First-principles data

| crystal | symmetry | functional | doping-limit window width [eV] |
|---|---|---|---|
| ZnIn2SnP4 | No. 82 | derived from HSE06, and from the study of doping limits (r2SCAN, against HSE06's band edges) | 0.99 |
| MgAl2SiN4 | No. 121 | derived from HSE06, and from the study of doping limits (r2SCAN, against HSE06's band edges) | 2.52 |
| GaGeSe | No. 166 | derived from HSE06, and from the study of doping limits (r2SCAN+rVV10, against HSE06's band edges) | 2.05 |
| CaLa2Te4 | I-42d | derived from HSE06, and from the study of doping limits (r2SCAN+rVV10, against HSE06's band edges) | 0.95 |
| cubic CdTe | - | derived from HSE06, and from the study of doping limits (r2SCAN, against HSE06's band edges) | 2.19 |
| ordered GaAs0.875P0.125 | No. 216 | derived from HSE06, and from the study of doping limits (r2SCAN, against HSE06's band edges) | 2.45 |
| Cu2Al2TeS3 | No. 5 | derived from HSE06, and from the study of doping limits (r2SCAN+rVV10, against HSE06's band edges) | 1.10 |
| ordered Mg0.25Cd0.75S | No. 31 | derived from HSE06, and from the study of doping limits (r2SCAN+rVV10, against HSE06's band edges) | 3.19 |
| Ba2YGaTe5 | No. 36 | derived from HSE06, and from the study of doping limits (r2SCAN+rVV10, against HSE06's band edges) | 1.49 |
| CuMg2GaS4 | No. 121 | derived from HSE06, and from the study of doping limits (r2SCAN+rVV10, against HSE06's band edges) | 1.31 |
| BaLaCuSe3 | No. 62 | derived from HSE06, and from the study of doping limits (r2SCAN+rVV10, against HSE06's band edges) | 1.49 |
| ZnAl2Te4 | No. 82 | derived from HSE06, and from the study of doping limits (r2SCAN+rVV10, against HSE06's band edges) | 1.39 |
| Ca3Al2P4 | No. 15 | derived from HSE06, and from the study of doping limits (r2SCAN, against HSE06's band edges) | 2.34 |
| ZnInAlS4 | I-4 | derived from HSE06, and from the study of doping limits (r2SCAN+rVV10, against HSE06's band edges) | 1.48 |
| Na2Ti6O13 | C2/m | derived from HSE06, and from the study of doping limits (r2SCAN, against HSE06's band edges) | 2.27 |
| pyrite-type MgSe2 | No. 205 | derived from HSE06, and from the study of doping limits (r2SCAN, against HSE06's band edges) | 1.93 |